DFT results

Compound; Symmetry; Functional; Longitudinal wave speed c_L in a polycrystal [km/s]; Aggregate shear-wave velocity V_S [km/s]; Debye temperature derived from elastic moduli [K]
GaPtBa; P2_13; PET-OMat-S (machine-learned potential); 2.962; 1.337; 148.2
Pt3Co2La; Cmmm; DFT (PBEsol); 4.350; 2.229; 291.0
Al3PAs2; C2; DFT (PBEsol); 6.341; 3.553; 420.1
Be2C; Fm-3m; PET-MAD-S 1.6 (machine-learned potential); 13.87; 9.508; 1632